Calculated properties

With rev-vdW-DF2, we obtain for CHCHC adsorbed on Ni/Si-terminated NiSi(111) a nearest-neighbour C_ads–Si_surf distance of 1.85 Å, a nearest-neighbour C_ads–Ni_surf distance of 2.11 Å, a longest C-C bond length in the adsorbate of 1.47 Å and a length of the longest C-H bond within the adsorbed species of 1.10 Å. With rev-vdW-DF2, we obtain for CH3CHC adsorbed on Si-terminated C54-TiSi2(111) a nearest-neighbour C_ads–Si_surf distance of 1.85 Å, a nearest-neighbour C_ads–Ti_surf distance of 2.26 Å, a longest C-C bond length in the adsorbate of 1.50 Å and a C–H bond length in the adsorbate of 1.10 Å. With rev-vdW-DF2, we obtain for CpH adsorbed on Si-terminated Mo3Si(110) a nearest-neighbour C_ads–Si_surf distance of 1.95 Å, a nearest-neighbour C_ads–Mo_surf distance of 2.19 Å and a longest C-C bond length in the adsorbate of 1.54 Å. With rev-vdW-DF2, we obtain for CH3C(CH2)OH adsorbed on Si-terminated CoSi2(111) a nearest-neighbour C_ads–Si_surf distance of 2.13 Å, a longest C-C bond length in the adsorbate of 1.48 Å and a C–O bond length in the adsorbate of 1.32 Å. Calculations on CHNH2 adsorbed on Si-terminated MnP-type RhSi(011) (axes b < a < c) with rev-vdW-DF2 yield a nearest-neighbour C_ads–Si_surf distance of 1.86 Å, a C–H bond length in the adsorbate of 1.09 Å, a C–N bond length in the adsorbate of 1.33 Å and a length of the longest N-H bond within the adsorbed species of 1.03 Å. Calculations on HCHO adsorbed on Si-terminated ZrSi2(021) (axes c < a < b) with rev-vdW-DF2 yield a nearest-neighbour C_ads–Si_surf distance of 1.93 Å, a nearest-neighbour O_ads–Zr_surf distance of 1.98 Å, a C–H bond length in the adsorbate of 1.11 Å and a C–O bond length in the adsorbate of 1.41 Å. Calculations on CH3CHCH(ads) on Si-terminated MoSi2(112), tetragonal phase with rev-vdW-DF2 yield a nearest-neighbour C_ads–Si_surf distance of 1.87 Å, a C–H bond length in the adsorbate of 1.10 Å and a longest C-C bond length in the adsorbate of 1.49 Å. Calculations on CH3C(CH2)CCH on CsCl-type RuSi(110) terminated by both Ru and Si with rev-vdW-DF2 yield a nearest-neighbour C_ads–Si_surf distance of 1.90 Å, a nearest-neighbour C_ads–Ru_surf distance of 2.22 Å and a longest C-C bond length in the adsorbate of 1.51 Å. With rev-vdW-DF2, we obtain for CH3CH adsorbed on δ-Ni2Si(100) (b < a < c setting) with Ni termination a nearest-neighbour C_ads–Si_surf distance of 1.87 Å, a nearest-neighbour C_ads–Ni_surf distance of 2.02 Å, a C–H bond length in the adsorbate of 1.10 Å and a C–C bond distance in the adsorbate of 1.51 Å. Calculations on cyclo[CH2CH2CH2CH2CH2CH2CH2CH] adsorbed on Si-terminated PtSi(011) (axes b < a < c) with rev-vdW-DF2 yield a nearest-neighbour C_ads–Si_surf distance of 1.92 Å and a longest C-C bond length in the adsorbate of 1.54 Å. Calculations on surface-bound CNH2 on (210)-oriented HfSi (silicon termination, axial lengths b < c < a) with rev-vdW-DF2 yield a nearest-neighbour C_ads–Si_surf distance of 1.89 Å, a nearest-neighbour C_ads–Hf_surf distance of 2.16 Å, a nearest-neighbour N_ads–Hf_surf distance of 2.32 Å, a C–N bond length in the adsorbate of 1.44 Å and a N–H bond length in the adsorbate of 1.02 Å. With rev-vdW-DF2, we obtain for adsorbed CHC on CoSi(100) (mixed Co/Si termination, 15.4 Si/nm² preadsorbed) (lateral cell area: 1.17 nm²) (remark: the surface itself rearranges) a nearest-neighbour C_ads–Si_surf distance of 1.82 Å, a nearest-neighbour C_ads–Co_surf distance of 2.29 Å, a C–C bond distance in the adsorbate of 1.52 Å and a C–H bond length in the adsorbate of 1.10 Å.